First-principles data

Crystal; Symmetry; Case; experimental value; Functional; Result
intermetallic EuPtAl; Pnma; -; -; DFT-r2SCAN; bulk modulus B_0 87 GPa
RbP2N3S; Pma2; -; -; r²SCAN+rVV10; "elastic shear modulus 40 GPa; E-modulus 99 GPa"
Ba2Pt2Ge; Fdd2; -; -; DFT-PBE; "calculated density 9.23 g/cm³; formation energy ΔE_cp relative to the most competing phases 91 meV/atom; cohesive energy per atom 4.49 eV/atom; DOS at E_F 0.30 per eV per atom"
Ba2La2Cu2ZnSiO10; Cc; -; -; DFT-r2SCAN; "largest local moment 0.53 Bohr magnetons; magnetic polarization J 0.00 T; energetic preference for ferromagnetism over the lowest-lying alternative ordering -103.5 meV per magnetic atom"
mercury gold sulfide Hg3Au2S4; Pban; -; -; DFT-HSE06; calculated bandgap 2.36 eV
bismuth oxide (Bi2O3); Cm; -; Bi2O3 (β, tetragonal, P-421c): band gap = 2.58 eV; DFT-HSE06; calculated direct band gap 3.01 eV
cesium iron sulfide Cs3FeS3; P-62m; -; -; DFT-r2SCAN; "calculated density 3.47 g/cm³; formation energy ΔE_cp relative to the most competing phases 100 meV/atom; cohesive energy per atom 3.33 eV/atom"
Na2CdO2; C2/c; -; -; DFT-HSE06; net spin moment 0.00 μB per atom
rubidium vanadium fluoride RbVF3; P63/mmc; -; -; DFT-r2SCAN; "calculated density 3.96 g/cm³; formation energy ΔE_cp relative to the most competing phases 75 meV/atom; cohesive energy per atom 4.63 eV/atom"
LiCaSb; F-43m; -; -; DFT-r2SCAN; atomic volume 29.9 Å^3/atom
CsK(ClO4)2; P4; -; -; DFT-HSE06; calculated bandgap 7.35 eV
rock-salt PbTe; Fm-3m; -; formation enthalpy = -69.5 kJ/mol; r²SCAN+rVV10; E_f -0.49 eV/atom
Bi2ScO4Br; P4/mmm; -; -; DFT-r2SCAN; "calculated density 7.65 g/cm³; formation energy ΔE_cp relative to the most competing phases 30 meV/atom; cohesive energy per atom 4.73 eV/atom"
intermetallic SrMgTl; Imm2; -; -; DFT-r2SCAN; atomic volume 30.7 Å^3/atom
barium zinc antimonide BaZnSb2; Imm2; -; -; DFT-r2SCAN; atomic volume 30.6 Å^3/atom
Hf2Ti3S2; C2/m; double counting: fixed, kelvin: 600; -; PBEsol+DMFT at 600 K with a fixed double counting, paramagnetic; "DMFT gap in the paramagnetic phase 0.0 eV; mass enhancement m*/m from DFT+DMFT 1.2; linear specific-heat coefficient γ (DMFT, per f.u.) 20.4 mJ/(mol K²); largest dynamically screened local magnetic moment along a single axis in the paramagnetic phase (DMFT) 0.2 Bohr magnetons; largest instantaneous local magnetic moment along one axis from DMFT 1.64 Bohr magnetons"